At the PET-MAD-S 1.6 (machine-learned potential) level, ZnZrSc$_{4}$ [No. 123] (remark: without LO-TO splitting) shows a highest zone-center phonon of 202 cm⁻¹.
At the r²SCAN level, the (110) surface plane of Zn$_{5}$Zr$_{4}$Ca [No. 123] (film 7.1 angstroms in thickness) shows a density of states within about 0.2 eV of the Fermi level of 0.929 states/eV per atom.
At the r2SCAN+D3(BJ) level, a two-dimensional crystal of ordered In$_{0.25}$Ga$_{0.75}$Se [No. 8] (1-layer-thick film) shows a calculated band gap of 2.27 eV.
At the HSE06 level, RhRb$_{3}$Cl$_{6}$ [No. 164] shows a volume of 36.1 Å³ per atom.
According to r2SCAN+rVV10, sulfur on the tellurium site (next to 3 Ge and 3 Sb) in GeSb$_{2}$Se$_{2}$Te$_{2}$ [No. 8] (site fraction 1/12) has a calculated gap between filled and empty levels of 0.161 eV.
According to r2SCAN+rVV10, the (110) surface plane of SnVS$_{4}$ [No. 74] (film 7.4 angstroms in thickness) has a work function of 5.84 eV.
According to HSE06, ordered Ta$_{2.5}$Nb$_{0.5}$In [No. 139] has a formation energy of -0.04 eV per atom.
According to PBEsol, the (10$\bar{1}$0) surface plane of Hg$_{2}$U [No. 191] (film 13.2 angstroms in thickness) has a magnetic moment of 1.16 μB per atom.
According to BEEF-vdW, hafnium on the scandium site (next to 4 Ag, 3 Ga and 1 Zn) in GaZnAg$_{2}$Sc$_{4}$ [No. 166] (site fraction 1/16) has a density of states within about 0.4 eV of the Fermi level of 0.981 states/eV per atom.
At the HSE06 level, the (11$\bar{2}$0) surface plane of InCuO$_{3}$ [No. 160] (film 10.2 angstroms in thickness) (remark: doubtful: the cells may differ in a second way, such as a distortion that only some of them made, so their differences needn't come from the stated change) shows a calculated smallest direct gap of 1.595 eV.
According to TASK, titanium on the tungsten site in WCaO$_{4}$ [No. 15] (site fraction 1/4) has a net spin moment of the cell of 2 μB and a largest spin moment on one atom of 0.660 μB.
At the rev-vdW-DF2 level, Pt$_{4}$TiS$_{3}$Se$_{7}$ [No. 8] shows a formation energy of -0.55 eV per atom.
According to HISS, the (101) surface plane of Ga$_{2}$PdSc$_{3}$ [No. 123] (film 9.4 angstroms in thickness) has a work function of 3.64 eV.
According to r2SCAN+rVV10, silver on the tin site in GaSnTlF$_{6}$ [No. 143] (site fraction 1/6) (remark: doubtful: it includes the strain energy of another functional's geometry) has a substitution energy of 2.96 eV.
At the HSE12s level, the (010) surface plane of In$_{3}$Mg$_{2}$Ca$_{3}$ [No. 71] (film 12.3 angstroms in thickness) shows a calculated band gap of 0.00 eV.
At the BLYP level, the (110) surface plane of AlLa$_{5}$Mg$_{4}$ [No. 123] (film 8.2 angstroms in thickness) shows a work function of 2.15 eV.
According to PBEsol, a neutral nickel monovacancy (5-fold site) in Ni$_{3}$RhSr$_{2}$Sb$_{4}$ [No. 115] (30-atom simulation cell, with respect to the elemental phases) has a formation energy of 0.59 eV.
According to rSCAN, the (100) surface plane of RbClF [No. 139] (film 7.9 angstroms in thickness) (remark: doubtful: it includes the strain energy of another functional's geometry) has a surface energy of 0.33 J/m².
At the r2SCAN+SOC level, W$_{2}$Ti$_{2}$CN [No. 119] shows a calculated band gap of 0.00 eV.
According to DD-r2SCANH, sulfur on the oxygen site (next to 4 Al) in calcium titanate-type Al$_{2}$MgO$_{4}$ (2.5% S substitution) has a calculated widest gap near the Fermi level of 8.126 eV and a calculated gap between filled and empty levels of 8.126 eV.
At the mBEEF level, ordered Zr$_{0.25}$Ti$_{0.75}$N [No. 47] shows a density of states within about 0.4 eV of the Fermi level of 0.406 states/eV per atom.
At the DD-RSH-CAM level, Se substituting for As (next to 2 Al and 2 B) in Al2BAs3 [Imm2] (1 in 27) shows a calculated widest gap near the Fermi level of 0.732 eV, a calculated gap between filled and empty levels of 0.377 eV, a net spin moment of the cell of 1 μB and a largest spin moment on one atom of 0.279 μB.
According to HSE06, the (11$\bar{2}$0) surface plane of ordered Ba$_{0.8}$Ca$_{0.2}$Te [No. 166] (film 7.2 angstroms in thickness) has a calculated smallest direct gap of 1.670 eV.
According to r²SCAN, a neutral gallium monovacancy (site 5 of 6) in Ga$_{6}$InAs$_{7}$ [No. 8] (42-atom simulation cell, with respect to the elemental phases) (remark: doubtful) has a formation energy of 3.70 eV.